Computed values

Ga₂Al₂As₃Sb (C2) by HISS => wavenumber of the lowest-lying optical phonon at the Brillouin zone centre (negative if imaginary) 88.16 cm-1